Computed values

HISS predicts that tetragonal NaTbO₂ in I4₁/amd (+0.5% isotropic strain within the (001) plane) has a calculated band-gap energy of 5.96 eV.

vdW-DF3-opt2 predicts that monoclinic CsRbPb₂STe₂ in Cm has a calculated band-gap energy of 0.88 eV.

TPSSh predicts that Ge6SSe4Te in P3m1 (remark: doubtful) has a calculated band-gap energy of 0.52 eV.

PBEsol gives orthorhombic LaLuAg₂Cu₂Zn₆ in Imm2 (-0.8% isotropic strain within the (010) plane) a calculated band-gap energy of 0.00 eV.

rev-vdW-DF2 predicts that monoclinic WRuSiGe₃ in Cm has a calculated band-gap energy of 0.00 eV.

PBEsol gives hexagonal RbIn₂TlSe₄ in P6̄m2 a calculated band-gap energy of 0.53 eV.

PBEsol gives hexagonal YNiGe in P6₃/mmc (in the YNiSi lattice) a calculated band-gap energy of 0.00 eV.

r2SCAN+D3(BJ)-ATM predicts that anti-CdI2-type dititanium monoxide in P3̄m1 has a calculated band-gap energy of 0.00 eV.

Experimentally, unstrained GaAs (F-43m) has a band gap of 1.43 eV (bulk). HSE06 gives zinc-blende GaAs in F-43m (+4.5% uniaxial strain along [001], other dimensions held) a calculated band-gap energy of 0.91 eV.

r2SCAN+SOC predicts that trigonal NbZr₃Ti₂N₆ in P3̄m1 has a calculated band-gap energy of 0.00 eV.

LAK gives tetragonal Ti₃TaIn₂ in P4/mmm a calculated band-gap energy of 0.00 eV.

vdW-DF-C09 predicts that hexagonal TaRu₃ in P6₃/mmc has a calculated band-gap energy of 0.00 eV.